## Pt2B (Pnnm)
vdW-DF3-opt1 results
remark: doubtful: it includes the strain energy of another functional's geometry
E_f: -0.25 eV atom⁻¹

## rhombohedral osmium thallium oxide OsTlO₃ (R-3, No. 148)
r2SCAN results
E_f: -0.98 eV atom⁻¹

## orthorhombic ordered Bi₂Se₀.₅Te₂.₅ (Imm2, No. 44)
r2SCAN results
E_f: -0.07 eV atom⁻¹

## monoclinic Fe₂ScYCGe₂ (Cm, No. 8)
r2SCAN results
E_f: -0.52 eV atom⁻¹

## rhombohedral calcium selenide Ca₄Se₃ (R-3m, No. 166)
PBEsol results
E_f: -1.71 eV atom⁻¹

## tetragonal Pt₅Ni₃Si₈Ge₈ (I4/mmm, No. 139)
HSE06 results
remark: doubtful: it includes the strain energy of another functional's geometry
E_f: -0.35 eV atom⁻¹

## TiV6Mo5 (Cmmm)
PBEsol results
E_f: -0.10 eV atom⁻¹

## rhombohedral Zn₄HgS₃Te₂ (R3m, No. 160)
HSE06 results
remark: doubtful: it includes the strain energy of another functional's geometry
E_f: -0.60 eV atom⁻¹

## tetragonal intermetallic Sr₃CaAg₈Al₈ (I4mm, No. 107)
PBEsol results
E_f: -0.27 eV atom⁻¹

## hexagonal copper diselenide (P6₃/mmc, No. 194)
r2SCAN+rVV10 results
E_f: -0.11 eV atom⁻¹
expt.: CuSe2 (phase not stated): formation enthalpy -10.3 kcal/mol (298 K)

## monoclinic barium copper bismuth sulfide Ba₂Cu₂BiS₅ (C2/m, No. 12)
PET-MAD-S 1.6 (machine-learned potential) results
E_f: -1.24 eV atom⁻¹

## orthorhombic lanthanum nickel germanide La₃Ni₂Ge₂ (Immm, No. 71)
r2SCAN results
E_f: -0.69 eV atom⁻¹

## tetragonal magnesium thioaluminate (I-42m, No. 121)
AM05 results
E_f: -1.10 eV atom⁻¹

## 1T-chromium ditelluride, 2D form, 1 layer
LDA results
remark: doubtful: it includes the strain energy of another functional's geometry
E_f: 0.03 eV atom⁻¹

## tetragonal scandium tin oxide Sc₃SnO (P4/mbm, No. 127)
HSE06 results
remark: doubtful: it includes the strain energy of another functional's geometry
E_f: -1.56 eV atom⁻¹

## trigonal cadmium mercury zinc telluride Cd₃HgZn₂Te₆ (P3m1, No. 156)
HSE06 results
E_f: -0.54 eV atom⁻¹

## ZrCrAlC (P-6m2)
HSE06 results
remark: doubtful: it includes the strain energy of another functional's geometry
E_f: -0.28 eV atom⁻¹

## KBiS2 (P-3m1)
r2SCAN results
E_f: -0.90 eV atom⁻¹

## Al2Ge2O7 (C2/c)
r2SCAN results
E_f: -2.52 eV atom⁻¹

## tetragonal intermetallic Hf₅In (P4/mmm, No. 123)
MS-B86bl results
remark: doubtful: it includes the strain energy of another functional's geometry
E_f: -0.07 eV atom⁻¹

## orthorhombic intermetallic Mg₂Cu (Fddd, No. 70)
optB88-vdW results
remark: doubtful: it includes the strain energy of another functional's geometry
E_f: -0.13 eV atom⁻¹
expt.: formation enthalpy -6.95 kcal/mol (298 K)

## Mg6S4TeSe (P1)
r2SCAN results
E_f: -1.49 eV atom⁻¹

## tetragonal niobium carbide Nb₃C₂ (P4/mbm, No. 127)
LDA results
E_f: -0.29 eV atom⁻¹

## BaCu2S2 (Pnma)
r2SCAN+D4 results
remark: doubtful: it includes the strain energy of another functional's geometry
E_f: -1.16 eV atom⁻¹

## trigonal PbGaIO₆ (P312, No. 149)
MACE-MPA-0 (machine-learned potential) results
E_f: -1.17 eV atom⁻¹

## tetragonal zirconium copper silicide ZrCuSi₂ (P4/nmm, No. 129)
LDA results
remark: doubtful: it includes the strain energy of another functional's geometry
E_f: -0.61 eV atom⁻¹

## Ti2NbMo5 (I4/mmm)
SCAN+rVV10 results
E_f: -0.10 eV atom⁻¹

## tetragonal intermetallic ScTaAu₈ (P4/m, No. 83)
r2SCAN results
E_f: -0.31 eV atom⁻¹

## tetragonal intermetallic LaCdIn₂Al₄ (P4/mmm, No. 123)
rSCAN results
remark: doubtful: it includes the strain energy of another functional's geometry
E_f: -0.15 eV atom⁻¹

## orthorhombic intermetallic Ag₅AuSn₂ (Amm2, No. 38)
r2SCAN results
E_f: 0.06 eV atom⁻¹

## Mo5WSi2 (P-4m2)
HSE06 results
E_f: -0.29 eV atom⁻¹

## triclinic HgHI (P1, No. 1), 2D form, 1 layer
rev-vdW-DF2 results
E_f: -0.25 eV atom⁻¹